r2SCAN gives CaZn3O4 in Amm2 a powder d_eff of 3.63 pm/V, a maximum SHG coefficient d for parallel pump and harmonic polarizations of 5.90 pm/V and a Miller's delta of 0.114 pm/V.

r2SCAN+U gives iron dititanate in C2/c a root mean square displacement (RMSD) of O along the crystallographic a axis at 298 K of 0.080 Å, an O rms displacement from equilibrium along b, ⟨u_b²⟩^(1/2), at 298 K of 0.075 Å and an rms displacement of O along c at 298 K of 0.078 Å.

HSE06 + spin-orbit coupling predicts that electrons in the conduction band of NaVO2F2 in P2_1 has a thermoelectric power at 600 K and a carrier density of 1e+18 cm⁻³ of -810 μV/K, a thermoelectric power at 600 K and a carrier density of 1e+19 cm⁻³ of -612 μV/K, a thermoelectric power at 600 K and a carrier density of 1e+20 cm⁻³ of -413 μV/K and a thermoelectric power at 600 K and a carrier density of 1e+21 cm⁻³ of -212 μV/K.

r2SCAN gives Ag3ZnF6 in P21/c an isochoric specific heat capacity (298 K) of 0.454 J g⁻¹ K⁻¹.